## iodine-passivated Si(100)-2×1 surface with one iodine atom on each dimer atom, etch step (*Si)2(*SiI)SiI + H2O(g) + H2O(g) → (*Si)2(*SiI)Si(OH) + HI(g) + H2O(g) (H2O replacing I, with a second H2O as the proton's relay), periodic slab with a lateral area of 1.18 nm²
r2SCAN+rVV10 results
remark: includes the strain of a crowded layer
change in the slab's outward dipole per simulation cell on going from the unreacted surface to the saddle point: -0.17 e Å
Hirshfeld charge on the reacting Si atom at the transition state: 0.14 e
Hirshfeld charge on the reacting I atom at the transition state: -0.31 e
outward surface dipole change per cell from before to after the step, with any gas-phase product removed: 0.01 e Å